DFT results

We ran HSE06 on r2SCAN geometries on an O atom (bonded to 2 In, 1 Ga and 1 Zn; 2.92 Å from the defect) at interstitial H (charge -1; as H on metal; nearest metals Zn at 1.8 Å, In at 1.9 Å, Zn at 2.4 Å, In at 3.3 Å and Zn at 3.4 Å) in amorphous mixed oxide of indium, gallium and zinc in the atomic proportions 2:1:2 (remark: such values missed their lab check; a learned potential made the glass; usually not the lowest form at this charge) and found that its ¹⁷O quadrupole coupling constant (C_Q) is -2.18 MHz.

We ran HSE06//r2SCAN+rVV10 on the reaction HF(g) → HF(surface, split or whole) on initially clean monoclinic ZrO2(-111) with 3.0 HF per nm² adsorbed (simulation cell with a 1.33 nm² cross-section parallel to the surface) (remark: not checked against measurements; a rebuilt layer, which a real surface needn't reach) and found that its avg. reaction energy, zero to current coverage is -1.70 eV and its average reaction energy from 1.5 per nm² to this coverage is -1.64 eV.

We ran optB88-vdW//rev-vdW-DF2 on the reaction Ru(C6H6)(chd)* → Ru(chd)* + C6H6* on Ru(10-15) (chd: 1,3-cyclohexadiene) (remark: this method puts whole depositions too far uphill) and found that its reaction energy with each species adsorbed separately is -2.05 eV.

When H2SO4-mediated Si–N bond cleavage in the SiF3-N(SiH3)2 cluster model of SiN_x in water (3 additional explicit water molecules, 1 M preassociated etchant, associative pathway) is calculated with ωB97M-V/SMD//B3LYP-D4 (remark: this method missed its lab check), the reactant complex (RC) electronic energy relative to infinitely separated reactants is -26.6 kJ/mol, the ΔE_elec of the first intermediate (adduct) vs. separated reactants is -39.1 kJ/mol, the ΔE(TS2, H transfer) relative to separated reactants is -6.0 kJ/mol, the electronic energy of the second reaction intermediate (adduct) measured from the reactants at infinite separation is -26.2 kJ/mol, the ΔE_el of the H-transfer transition state TS3 vs. separated reactants is -24.4 kJ/mol and the electronic energy of adduct INT3 minus the sum of the electronic energies of the isolated reactants is -52.7 kJ/mol.